Computed values

| formula | system | functional | remark | result |
|---|---|---|---|---|
| hydroxylated α-cristobalite SiO₂(101) (single silanols, 4.9 OH/nm²) | Zr atom (in Cl2H2NZr; bonded to N and 2 Cl, and to 2 O of the surface) of the adsorbed product of the step O-ZrCl3* + NH3 → O-ZrCl2(NH2)* + HCl (earlier: ZrCl4 binds at O-H and loses Cl as HCl), at a coverage of 0.61/nm² | r2SCAN ΔSCF on r2SCAN+rVV10 geometries | not checked against measurements; the product may have lower forms; less sure for a transition metal in a compound | Zr 3d5/2 binding energy shift relative to Zr bonded to 4 Cl in gas-phase ZrCl₄ -1.15 eV; Zr 3d5/2 initial-state shift vs. Zr bound to 4 Cl in ZrCl₄(g) -0.67 eV; electronic relaxation part of the zirconium 3d5/2 XPS shift, referenced to Zr attached to 4 Cl in ZrCl₄ vapour -0.48 eV |
| hydroxylated (1̄11) surface of monoclinic ZrO₂ with 4.5 bridging OH groups per nm² | surface Zr atom (bonded to 6 O, and to O of the adsorbate; 1.6 Å below the adsorbate-free surface's top heavy atom; one of 2 alike) beside the adsorbed product of the step O-H* + MoO2Cl2 → O-MoO2Cl* + HCl, at a coverage of 0.75/nm² | PBEsol ΔSCF on r2SCAN+rVV10 geometries | its lab check passed, but had no case like this; the product may have lower forms; less sure for a transition metal in a compound | Zr 3d5/2 relative binding energy (substrate line set to zero) 0.05 eV |
| amorphous HfO2 with 6.7 OH per nm² | Zr atom (bonded to 4 Cl, and to 2 O of the surface) of intact adsorbed ZrCl4, coverage 0.84 per nm² | PBEsol ΔSCF on r2SCAN+rVV10 geometries | not checked against measurements; one small patch, and a learned potential made the glass; a bond of the surface opens; less sure for a transition metal in a compound | Zr 3d5/2 binding energy shift relative to Zr bonded to 4 Cl in gas-phase ZrCl₄ -2.61 eV |
| hexagonal La₂O₃(0001) hydroxylated to 10.0 OH groups/nm² | Zr atom (in C9H17N2Zr; bonded to 2 N and 5 C, and to 2 O of the surface) of the adsorbed product of the step O-H* + ZrCp(NMe2)3 → O-Zr(C5H5)(NMe2)2* + HNMe2, at a coverage of 0.83/nm² | PBEsol ΔSCF on r2SCAN+rVV10 geometries | not checked against measurements; one of several forms of this termination; the surface is metastable, as it has a lower form; the product may have lower forms; a little less sure, as it converged slowly; less sure for a transition metal in a compound | core-level Zr 3d5/2 binding-energy shift (relative to Zr bonded to 3 N and 5 C in gaseous ZrCp(NMe2)3) -1.02 eV |
| clean α-Al₂O₃(0001) | Zr atom (in C6H18N3Zr; bonded to 3 N, and to 3 O of the surface) of reacted ZrCp(NMe2)3 (split into C6H18N3Zr (on Al and O) and C5H5 (on Al)), at a coverage of 0.73/nm² | PBEsol ΔSCF on r2SCAN+rVV10 geometries | not checked against measurements; other products may be lower; less sure, as electrons probably drifted into a level that the hole pulls down; less sure for a transition metal in a compound | core-level Zr 3d5/2 binding-energy shift (relative to Zr bonded to 3 N and 5 C in gaseous ZrCp(NMe2)3) 1.33 eV |
| bare amorphous InGaZnO4 | Zr atom (bonded to 4 Cl, and to 2 O of the surface) of intact adsorbed ZrCl4, coverage 0.86 per nm² | HSE06 ΔSCF on r2SCAN+rVV10 geometries | not checked against measurements; one small patch, and a learned potential made the glass; less sure for a transition metal in a compound | Zr 3d5/2 binding energy shift relative to Zr bonded to 4 Cl in gas-phase ZrCl₄ -0.90 eV |
| gaseous tetraisopropoxozirconium (Zr(OiPr)4) | Zr atom (bonded to 4 O), isolated-molecule calculation | PBEsol ΔSCF on r2SCAN+rVV10 geometries | its lab check passed, but lacked some of these elements; less sure for a transition metal in a compound | Zr 3d5/2 binding energy shift relative to Zr bonded to 4 Cl in gas-phase ZrCl₄ -2.69 eV |
| Mo(110), with half a layer of O in threefold hollows (2×1) | Zr atom (bonded to 4 N, and to 2 O of the surface) of intact adsorbed Zr(NMe2)4, coverage 0.89 per nm² | r2SCAN ΔSCF on r2SCAN+rVV10 geometries | not checked against measurements; partly dissociated, with a bond stretched by over 18%; less sure for a transition metal in a compound | core-level Zr 3d5/2 binding-energy shift (relative to Zr bonded to 4 N in gaseous Zr(NMe2)4, after adding the adsorbate-free surface's work function) 0.70 eV; initial-state part of the Zr 3d5/2 shift (relative to Zr bonded to 4 N in gaseous Zr(NMe2)4, after adding the adsorbate-free surface's work function) 2.74 eV; final-state (screening) part of the Zr 3d5/2 shift (relative to Zr bonded to 4 N in gaseous Zr(NMe2)4, after adding the adsorbate-free surface's work function) -2.04 eV |